Formula  Space group  System  Functional  Remark  Result
bare monoclinic ZrO2(-111) substrate  -  ordered monolayer of the phosphonic acid C2H7O3P (R-PO(OH)2 → RPO3H* + H*, R = ethyl, H* on a surface anion)  BEEF-vdW on rev-vdW-DF2 geometries  this kind of calculation missed its lab check; at one density or more, a proton has passed between the heads, so the equation gives their average form; at one density or more, protons moved, so the layer isn't quite the equation's product  more stable of the coverages 2.25 and 4.51 by energy per molecule 2.25 molecules/nm²
clean (0001) facet of Ru  -  bis(dimethylamino)dimethylsilane adsorbed, 1.01 nm² cell  r²SCAN+rVV10  -  E_ads of the molecule (negative = bound) -2.08 eV
amorphous form of InGaZnO4  -  O atom (neighbours Ga at 1.84 Å (which has 4 O), Ga at 1.97 Å (5 O), In at 2.28 Å (5 O), In at 2.45 Å (6 O); 2.19 Å from the defect) at an O vacancy (charge +1; the missing O was bonded to 1 In, 1 Ga and 1 Zn; nearest metals In at 1.9 Å, Zn at 2.1 Å, Ga at 2.3 Å, In at 3.0 Å and In at 3.4 Å)  HSE06 on r²SCAN geometries  not checked against measurements; a learned potential made the glass; it may ionize in a larger cell; this form is never the stable one in HSE06  ¹⁷O isotropic hyperfine coupling constant -123 MHz; ¹⁷O hyperfine principal value (smallest in magnitude) -110 MHz; ¹⁷O hyperfine coupling Ayy (intermediate-magnitude principal value) -110 MHz; ¹⁷O hyperfine tensor eigenvalue of greatest magnitude -150 MHz
CH3 adlayer on Si-terminated CoSi2(111)  -  1.12 nm² cell  rev-vdW-DF2  not checked against measurements; the surface itself rearranges; the thin slab's top layer has slid  average chemisorption or physisorption energy per adsorbate at 8.1 per nm², negative if bound -2.49 eV; average chemisorption or physisorption energy per adsorbate at 9.0 per nm², negative if bound -2.28 eV; average chemisorption or physisorption energy per adsorbate at 9.9 per nm², negative if bound -2.10 eV
NH3 on Cl-precovered Rh(111) (6.0 Cl/nm²)  -  1.01 nm² cell  RPBE//rev-vdW-DF2  the same calculation in rev-vdW-DF2 missed its lab check on clean surfaces  E_ads (negative if bound) -0.76 eV; ΔΔE_ads vs. clean surface (positive = weaker binding) -0.17 eV
gas-phase DEA reaction ScF3 + e⁻ → ScF2⁻ + F  -  -  ωB97M-V//ωB97X-D3(BJ)  not checked against measurements  thermochemical threshold Eth(0 K) 5.65 eV
InP (indium(III) phosphide)  #216  tin replacing phosphorus at the intrinsic stacking fault on the (111) plane, charge -1, relative to its site in the bulk on the polar fault's lower-energy side  PBEsol on rescaled r²SCAN geometries (VASP)  not checked against measurements; uncertain by about 0.005 eV from the potential step across the fault  relative energy of the site in a hexagonally stacked layer 0.4 Å from the fault centre towards the anion-terminated face 0.018 eV; relative energy of the site with local hexagonal stacking 3.0 Å from the fault midplane on the cation-face side 0.028 eV; relative defect energy ΔE at a cubic (k) site 3.9 Å from the fault mid-plane towards the anion-polar face 0.007 eV
gas-phase dipolar dissociation e⁻ + Sb(SiH3)3 → Sb(SiH3)2⁻ + SiH3⁺ + e⁻  -  -  PBE0-D3(BJ)//ωB97X-D3(BJ)  not checked against measurements  thermochemical threshold Eth(0 K) 8.73 eV
bond scission of adsorbed CH3CH2CHCH2 that gives CH3CHCHCH2* and H* on iridium (111)  -  -  rev-vdW-DF2  not checked against measurements  reaction energy with each species adsorbed separately -0.49 eV
ZrO2 in the tetragonal P42/nmc structure with Be replacing 3.12% of the cations, charge-balanced by vacancies on 1.56% of the O sites  -  clamped to the polar phase's (001) plane at -2% biaxial strain, in its own lowest orientation, one quasi-random Zr31BeO63 cell  r²SCAN  not checked against measurements  orientationally averaged ε∞ 5.00
reaction Al(N(CH3)2)(Cp)* → Al(N(CH3)2)* + (Cp)* on Al-terminated θ-CuAl2(001)  -  -  optB88-vdW//rev-vdW-DF2  the same calculation in rev-vdW-DF2 missed its lab check  activation energy from the adsorbed reactant 0.68 eV
porous organosilicate glass (SiCOH) with a CH3:Si ratio of 2:3 (Si27C18O45H54 model)  -  one HCl molecule, at one cell's lowest site, centred 2.9 Å from the nearest atom of the undisturbed glass, closest contact H to O 1.89 Å  PBE0-D3(BJ) on r²SCAN+rVV10 geometries  not checked against measurements; the glass is a bond-switching model  E(host + dissolved gas) − E(host) − E(free gas) -0.39 eV